tetragonal BaSrCa2Pd [P4/mmm] was studied in DFT-r2SCAN, where its interband ε2 (3 eV) equals 3.9 and its interband ε2 (5 eV) equals 2.2.

Within DFT-r2SCAN, orthorhombic plutonium monosilicide [Pnma] is found to have a reflectance (450 nm) of 44 %, a reflectance (550 nm) of 42 %, a reflectance (633 nm) of 43 % and a reflectance (650 nm) of 43 %.

SrFeAl9 [P63/mmc] was studied in DFT-r2SCAN, where its reflectance (450 nm) equals 65 %, its reflectance (550 nm) equals 61 %, its reflectance (633 nm) equals 62 % and its reflectance (650 nm) equals 63 %.

Within DFT-r2SCAN, CaAl2Si2 [P63/mmc] is found to have a states at the Fermi level of 0.15 per eV per atom.